First-principles data

half-Heusler NbRuSb (F-43m), Ru 3d5/2
functional: HSE06
binding energy relative to the valence band maximum: 277.44 eV

orthorhombic lanthanum ferrite (Pnma), Fe 2p3/2
functional: r2SCAN+U
binding energy relative to the valence band maximum: 711.55 eV

WMo3S8 (P-6m2), S 2p3/2 core level
functional: HSE06
binding energy relative to the valence band maximum: 161.54 eV

In7AlSb8 (F-43m), Al 2p core level, reference: aluminium, in space group 225
functional: r2SCAN
binding energy relative to the valence band maximum: 73.22 eV
core-level binding energy shift: 0.52 eV
core-level binding energy shift due to initial-state effects: 0.22 eV
screening correction to the initial-state core-level shift: 0.30 eV

2H-barium nickelate (P63/mmc), Ni 2p3/2
functional: r2SCAN+U
binding energy relative to the valence band maximum: 857.66 eV

orthorhombic aluminum molybdate, Al 2p, reference: aluminium, in space group 225
functional: r2SCAN
binding energy relative to the valence band maximum: 72.02 eV
core-level binding energy shift: -0.68 eV
core-level binding energy shift due to initial-state effects: -3.02 eV
screening correction to the initial-state core-level shift: 2.33 eV

Ca3IrO6 (R-3), Ir 4f7/2
functional: HSE06
binding energy relative to the valence band maximum: 62.24 eV

Al2Ru (Fddd), Al 2p, reference: aluminium, in space group 225
functional: r2SCAN
binding energy relative to the valence band maximum: 72.56 eV
core-level binding energy shift: -0.14 eV
core-level binding energy shift due to initial-state effects: -0.63 eV
screening correction to the initial-state core-level shift: 0.49 eV

monoclinic lanthanum oxyorthosilicate, O 1s
functional: HSE06
binding energy relative to the valence band maximum: 526.53 eV

Bi2GeTe4 (R-3m), Ge 3d5/2
functional: HSE06
binding energy relative to the valence band maximum: 29.14 eV

Mg3NiO4 (Pm-3m), Mg 2p3/2
functional: HSE06
binding energy relative to the valence band maximum: 47.10 eV

manganese metasilicate clinopyroxene, O 1s, reference: IrO2, in space group 136
functional: r2SCAN
binding energy relative to the valence band maximum: 531.11 eV
core-level binding energy shift: 1.11 eV
core-level binding energy shift due to initial-state effects: -1.36 eV
screening correction to the initial-state core-level shift: 2.47 eV

bowieite (rhodium(III) sulfide), S 2p, reference: 2H-TaS2, in space group 194
functional: r2SCAN
binding energy relative to the valence band maximum: 161.90 eV
core-level binding energy shift: 1.09 eV
core-level binding energy shift due to initial-state effects: 1.26 eV
screening correction to the initial-state core-level shift: -0.17 eV

CdZn3Te4 (P-43m), Cd 3d core level, reference: cadmium, in space group 194
functional: r2SCAN
binding energy relative to the valence band maximum: 404.67 eV
core-level binding energy shift: -0.53 eV
core-level binding energy shift due to initial-state effects: -1.28 eV
screening correction to the initial-state core-level shift: 0.75 eV

ordered ZnTe0.5Se0.5 (P-4m2), Te 3d5/2
functional: HSE06
binding energy relative to the valence band maximum: 568.97 eV

CdCu2S4Si (Pmn21), S 2p3/2
functional: HSE06
binding energy relative to the valence band maximum: 161.36 eV

MgZn3Se4 (P-43m), Zn 2p3/2 core level
functional: HSE06
binding energy relative to the valence band maximum: 1018.09 eV

SiO2 (silica) (Cc), O 1s
functional: HSE06
binding energy relative to the valence band maximum: 528.04 eV

hexagonal tungsten disilicide, W 4f7/2
functional: HSE06
binding energy relative to the valence band maximum: 31.38 eV

InMgMoO4 (Imma), In 3d5/2
functional: HSE06
binding energy relative to the valence band maximum: 441.39 eV

MnInO3 (indium manganite) (P63/mmc), O 1s
functional: r2SCAN+U
binding energy relative to the valence band maximum: 529.24 eV

Ta2VO6 (P42/mnm), O 1s core level
functional: HSE06
binding energy relative to the valence band maximum: 529.59 eV

BaLa2O4 (Pnma), Ba 3d core level, reference: barium, in space group 229
functional: r2SCAN
binding energy relative to the valence band maximum: 778.32 eV
core-level binding energy shift: -2.18 eV
core-level binding energy shift due to initial-state effects: -3.87 eV
screening correction to the initial-state core-level shift: 1.69 eV

CaF6NaV (P42nm), Na 1s
functional: HSE06
binding energy relative to the valence band maximum: 1068.34 eV